formula & symmetry & method & result \\
\hline
Ba$_{2}$GaSi$_{3}$ & Fmmm, no. 69 & r²SCAN & reflection dip wavelength λ$_{dip}$ 660 nm; dip reflectance 27 % \\
AgCuF$_{3}$ & Pbam, no. 55 & r2SCAN+U & calculated smallest direct gap 1.94 eV \\
MgTiNi2Bi2 & I-42d & HSE & calculated band-gap energy 0.45 eV \\
NaMnBrCl$_{2}$ & Cmcm, no. 63 & r2SCAN+U & atomic volume 23.2 A^3/atom \\